an undercoordinated Si atom with three C neighbours near the interface of 4H-SiC/SiO₂ on the polar faces of the 4H-SiC (0.8 Å into the 4H-SiC from interface 1, the Si face, (0001), of 4H-SiC against SiO2, total charge 0, reaction: Si-H + HCl → Si-Cl + H2) was studied in RPBE (remark: one path at one site in one model; not checked against measurements), where its initial-state energy relative to the isolated neutral passivated site and gas-phase HCl equals 1.31 eV, its TS energy vs. isolated neutral passivated site + HCl(g) equals 2.61 eV, its EFS relative to isolated neutral passivated site + HCl(g) equals 1.5 eV and its reaction energy from isolated reactants to isolated products equals 1.15 eV.

Within HSE06, Si dangling bond back-bonded to two Si and one O near the interface of the HfO₂/SiO₂/Si(001) stack (0.6 Å into the Si from interface 1, the upper (001) face of Si against SiO2, total charge 0, reaction: Si-H + HCl → Si-Cl + H2) (remark: one path at one site in one model; not checked against measurements) is found to have an initial-state energy relative to the isolated neutral passivated site and gas-phase HCl of -0.49 eV, a TS energy vs. isolated neutral passivated site + HCl(g) of 2.10 eV and a reaction energy from isolated reactants to isolated products of -0.27 eV.

dangling bond on a silicon atom with two nitrogen and one oxygen nearest neighbors, in the vicinity of the Si₄O₅N₂/Si(001) interface (1.9 Å into the amorphous Si4O5N2 from interface 1, total charge 0, reaction: Si-H + HCl → Si-Cl + H2) was studied in r2SCAN (remark: one path at one site in one model; not checked against measurements), where its initial-state energy relative to the isolated neutral passivated site and gas-phase HCl equals -0.15 eV, its TS energy vs. isolated neutral passivated site + HCl(g) equals 1.64 eV, its EFS relative to isolated neutral passivated site + HCl(g) equals -0.44 eV and its reaction energy from isolated reactants to isolated products equals -0.43 eV.